| compound | system | method | remark | initial-state O 1s binding-energy shift (relative to its element's mean in the defect-free film) [eV] | initial-state O 1s binding-energy shift (relative to the same atom without the defect) [eV] |
|---|---|---|---|---|---|
| amorphous InGaZnO4 of low density (5.24 g/cm³) | O atom (bonded to 2 In and 2 Zn; 3.51 Å from the defect) at interstitial H (charge -1; as a hydroxyl; nearest metals In at 2.6 Å, Zn at 2.6 Å, Ga at 3.0 Å, Ga at 3.0 Å and Ga at 3.1 Å) | DFT-r2SCAN | not checked against measurements; a learned potential made the glass; metals trap two of the electrons, and in HSE06 such forms are almost never as stable as charge +1; without the cell's charged background, about 0.2 eV higher per unit of positive charge; with the core hole its sign may differ | -0.04 | 0.27 |